{"formula": "tetragonal CoFeTe2", "sg": "P-4m2", "case": "sheet, 2 layers", "xc": "rev-vdW-DF2", "remark": "doubtful", "work function [eV]": 4.2}
{"formula": "4H-Ge", "sg": "P6_3/mmc", "case": "(0001) surface plane, 13.2 Å film, hydrogen-capped", "xc": "HSE06", "calculated band gap [eV]": 0.9}
{"formula": "Zn2STe", "sg": "P3m1", "case": "(11-20) surface, 4.0 Å film", "xc": "PBEsol+D3(BJ)", "ionization energy [eV]": 5.9}
{"formula": "tetragonal Mo2WNb2", "sg": "I4/mmm", "xc": "PBE", "volume [Å³/atom]": 17}
{"formula": "monoclinic ordered Sn1.5GeSi0.5N4", "sg": "Pm", "xc": "LDA", "remark": "doubtful: it includes the strain energy of another functional's geometry", "formation energy [eV/atom]": -0.3}
{"formula": "BAl5N6", "sg": "P1", "xc": "PBE", "calculated band gap [eV]": 3.6}
{"formula": "antiperovskite TlY3C", "sg": "Pm-3m", "xc": "vdW-DF-cx", "calculated band gap [eV]": 0.0}
{"formula": "CuPt-ordered InAlP2", "sg": "R3m", "case": "(11-20) surface, 6.0 Å film", "xc": "PBE+D3(BJ)", "remark": "doubtful: it includes the strain energy of another functional's geometry", "surface energy [J/m2]": 1.0}
{"formula": "LiAg", "sg": "R-3m", "xc": "PET-OMat-S (machine-learned potential)", "bulk modulus [GPa]": 39}
{"formula": "orthorhombic MoTiSi2", "sg": "Pmn2_1", "case": "(100) surface plane, 5.9 Å film", "xc": "PET-OMat-S (machine-learned potential)", "surface energy [J/m2]": 1.8}
{"formula": "LuScO3", "case": "(001) film, about 12 Å thick (on the ordered crystal's own axes)", "xc": "PBE", "ionization energy [eV]": 6.1}
{"formula": "ZB GaAs", "case": "(110) surface plane, 6.1 Å film", "xc": "LDA", "electron affinity [eV]": 4.8, "lab value": "electron affinity 4.07 eV (single crystal, (110) face, photoelectric threshold minus gap)"}
{"formula": "hexagonal MoCrCN", "sg": "P-6m2", "case": "point defect Si_C, 1 in 8", "xc": "PBEsol", "lattice constant a [Å]": 2.798, "lattice constant c [Å]": 10.94, "mean distance from the doped site to its 6 nearest neighbours [Å]": 2.262, "change in volume per atom [%]": 3.214}
{"formula": "orthorhombic ordered Ga0.6Al0.4As0.8Sb0.2", "sg": "Imm2", "xc": "PET-OMAD-S (machine-learned potential)", "shear modulus (Hill average) [GPa]": 34.58, "Young's modulus (Hill average) [GPa]": 87.02}
{"formula": "Ga3NO3", "sg": "P63/m", "case": "(0001) surface, 7.8 Å film", "xc": "PBEsol", "electron affinity [eV]": 4.7}
{"formula": "Pt3Ti", "case": "(111) film, about 9 Å thick, with In for the outermost Pt", "xc": "PBE", "work function [eV]": 3.9}